Simulation summary

Within CCSD(T)//ωB97X-D3(BJ), the gas-phase dissociative ionization e⁻ + GeCl(OEt) → Ge(OEt)⁺ + Cl + 2 e⁻ (remark: not checked against measurements) is found to have a thermochemical threshold energy at 0 K of 10.64 eV.
Within CCSD(T)//ωB97X-D3(BJ), the gas-phase dissociative ionization e⁻ + BMe → B⁺ + CH3 + 2 e⁻ (remark: not checked against measurements) is found to have a thermochemical threshold energy at 0 K of 12.12 eV.